Calculated properties

Formula  Symmetry  Case  Method  Remark  Result
CH3N3O2Se  P-1, No. 2  P = 6 GPa  r²SCAN+D3(BJ)  -  volume 9.5 Å³ per atom
ThNa2Sb2  P-3m1, No. 164  -  PBEsol  -  shear modulus (Hill average) 20.13 GPa; Young's modulus (Hill average) 51.13 GPa; elastic constant C11 69.72 GPa; elastic constant C12 24.19 GPa; elastic constant C13 25.08 GPa
AlGa  R-3m  -1.5% biaxial strain in the (0001) plane  LAK  -  density of states within about 0.2 eV of the Fermi level 0.362 states/eV per atom; mean Fermi velocity 15.05 10⁵ m/s
CuZrGe  I4/mmm, No. 139  -  WC  -  density of states within about 0.2 eV of the Fermi level 0.316 states/eV per atom
MnLi2GeSe4  I-42m, No. 121  magnetic ordering: UUD  r²SCAN50  -  largest spin moment on one atom 4.475 μB; energy relative to the parallel start -1.511 meV per Mn atom
1T-platinum(IV) selenide  -  -  HSE06+D3(BJ)  -  density of states within about 0.2 eV of the Fermi level 0.068 states/eV per atom
SnNbS2Se2  C2/m, No. 12  -  r²SCAN-L  doubtful: it includes the strain energy of another functional's geometry  formation energy -0.69 eV per atom
SnCd4S3Te2  R3m, No. 160  -  r²SCAN+rVV10  -  volume 23.8 Å³ per atom